Simulation summary

tetragonal HfZrIr4Zn2 [#123], neutral vacancy on the Ir sublattice (V_Ir), 32-atom cell, from the pure elements by BEEF-vdW (remark: doubtful: it includes the strain energy of another functional's geometry) → formation enthalpy 1.5 eV